Simulation summary

With r²SCAN, we obtain for an Mo atom dissolved interstitially in amorphous Si<sub>2</sub>N<sub>2</sub>O (q = +2, ensemble mean over amorphous models, lowest-energy site in each) (remark: this method missed its lab check; a learned potential made the glass; the guest binds to a flaw of the glass in some cells) a nearest-neighbor distance of Mo of 2.12 angstrom.

With GGA-PBEsol, we obtain for molybdenum solute on a ruthenium site at an edge ⟨a⟩ dislocation on the basal plane of ruthenium in P6<sub>3</sub>/mmc (1/3⟨11-20⟩(0001) slip system, line direction ξ = ⟨1-100⟩, 1 defect per 9.3 Å of line length) a d<sub>NN</sub>(Mo) at the dislocation core of 2.53 angstrom, a Löwdin charge on Mo at the dislocation core of 0.22 e, a separation between the most favourable binding site and the centre of the dislocation core of 1.8 angstrom and an excess Voronoi volume of the lowest-energy site, evaluated in the undecorated dislocation core of 8.9 %.

Calculations on an Mo atom dissolved interstitially in amorphous Zn<sub>2</sub>SiO<sub>4</sub> (q = +3, ensemble mean over amorphous models, lowest-energy site in each) with r²SCAN (remark: this method missed its lab check; a learned potential made the glass) yield a nearest-neighbor distance of Mo of 2.07 angstrom.

Calculations on interstitial Mo at the 30° Shockley partial in Si in Fd-3m (Burgers vector 1/6⟨112⟩, line along ⟨110⟩, glide plane (111), core structure: glide set, with its core atoms paired along the line, one defect per 15.4 Å of line) with r²SCAN yield a nearest-neighbour distance of Mo in the bulk, charge state 0 of 2.44 angstrom, a Löwdin atomic charge on Mo in the bulk (q = 0) of 0.10 e and a bulk defect relaxation volume (q = 0) of 3.0 Å^3.

Calculations on interstitial Mo in a-SiCN:H with 39 at.% H (q = +3, ensemble mean over amorphous models, lowest-energy site in each) with r²SCAN (remark: this method missed its lab check; the glass is a bond-switching model) yield a nearest-neighbor distance of Mo of 1.90 angstrom.

Calculations on an Mo atom dissolved interstitially in amorphous La<sub>2</sub>O<sub>3</sub> (q = +4, ensemble mean over amorphous models, lowest-energy site in each) with r²SCAN (remark: this method missed its lab check; a learned potential made the glass) yield a nearest-neighbor distance of Mo of 1.95 angstrom.

With r²SCAN, we obtain for an interstitial Mo in PSG, P/Si = 0.125 (q = 0, ensemble mean over amorphous models, lowest-energy site in each) (remark: this method missed its lab check; the glass is a bond-switching model) a nearest-neighbor distance of Mo of 1.74 angstrom.

Calculations on an Mo atom dissolved interstitially in amorphous GeSe<sub>2</sub> (q = +1, ensemble mean over amorphous models, lowest-energy site in each) with r²SCAN (remark: this method missed its lab check; a learned potential made the glass; the guest binds to a flaw of the glass in some cells) yield a nearest-neighbor distance of Mo of 2.40 angstrom.

With r²SCAN, we obtain for an Mo atom dissolved interstitially in amorphous Zr<sub>2</sub>Al<sub>2</sub>O<sub>7</sub> (q = 0, ensemble mean over amorphous models, lowest-energy site in each) (remark: this method missed its lab check; a learned potential made the glass) a nearest-neighbor distance of Mo of 2.10 angstrom.

Calculations on an Mo atom dissolved interstitially in amorphous Ta<sub>2</sub>O<sub>5</sub> (q = +5, ensemble mean over amorphous models, lowest-energy site in each) with r²SCAN (remark: this method missed its lab check; a learned potential made the glass) yield a nearest-neighbor distance of Mo of 1.74 angstrom.

With r²SCAN, we obtain for Mo substituting for Ru at the (110) antiphase boundary in ruthenium aluminide in Pm-3m (displacement vector 1/2[1-11], after lateral displacement from the ideal structure) a nearest-neighbour distance of Mo at the site closest to the fault plane of 2.566 angstrom, a shortest bond length of Mo in the bulk-like region away from the fault of 2.723 angstrom and a relaxation volume far from the fault of 4.1 Å^3.

Calculations on an extra Mo atom in amorphous Al2O3 (charge +3, mean over cells' lowest sites) with r²SCAN (remark: this method missed its lab check; a learned potential made the glass) yield a nearest-neighbor distance of Mo of 2.05 angstrom.

With r²SCAN, we obtain for a single Mo atom inserted into an amorphous SiN:H network with 20 at.% H (q = +4, ensemble mean over amorphous models, lowest-energy site in each) (remark: this method missed its lab check; the glass is a bond-switching model; charge or spin leaves the guest in some cells) a nearest-neighbor distance of Mo of 1.87 angstrom.

With r²SCAN, we obtain for an Mo atom dissolved interstitially in amorphous HfSiO<sub>4</sub> (q = +3, ensemble mean over amorphous models, lowest-energy site in each) (remark: this method missed its lab check; a learned potential made the glass) a nearest-neighbor distance of Mo of 2.01 angstrom.

Calculations on an interstitial metal impurity, Mo, in hydrogenated amorphous Si with 10 at.% H (q = +2, ensemble mean over amorphous models, lowest-energy site in each) with r²SCAN (remark: this method missed its lab check; a learned potential made the glass; charge or spin leaves the guest in some cells) yield a nearest-neighbor distance of Mo of 2.15 angstrom.

With r²SCAN, we obtain for an Mo atom dissolved interstitially in amorphous Ga<sub>2</sub>O<sub>3</sub> (q = +3, ensemble mean over amorphous models, lowest-energy site in each) (remark: this method missed its lab check; a learned potential made the glass) a nearest-neighbor distance of Mo of 2.04 angstrom.

Calculations on an excess Mo atom dissolved in fluorosilicate glass (SiOF) at 7% F (q = 0, ensemble mean over amorphous models, lowest-energy site in each) with r²SCAN (remark: this method missed its lab check; the glass is a bond-switching model) yield a nearest-neighbor distance of Mo of 1.97 angstrom.

Calculations on substitutional Mo on the Co site at a prismatic ⟨a⟩ edge dislocation in cobalt in P6<sub>3</sub>/mmc (b = 1/3⟨11-20⟩, line direction [0001], slip plane (1-100), one defect per 8.2 Å of dislocation line) with RPBE yield a d<sub>NN</sub>(Mo) at the dislocation core of 2.48 angstrom, a Löwdin charge on Mo at the dislocation core of -0.12 e, a Hirshfeld magnetic moment of Mo at the dislocation core of 0.56 μ_B, a separation between the most favourable binding site and the centre of the dislocation core of 1.4 angstrom and an excess Voronoi volume of the lowest-energy site, evaluated in the undecorated dislocation core of 18.3 %.

Calculations on an Mo atom dissolved interstitially in amorphous AlN (q = +3, ensemble mean over amorphous models, lowest-energy site in each) with r²SCAN (remark: this method missed its lab check; a learned potential made the glass) yield a nearest-neighbor distance of Mo of 1.88 angstrom.

Calculations on Mo_i in CDO (SiCOH), CH3/Si = 2/3 (q = +1, ensemble mean over amorphous models, lowest-energy site in each) with r²SCAN (remark: this method missed its lab check; the glass is a bond-switching model) yield a nearest-neighbor distance of Mo of 1.82 angstrom.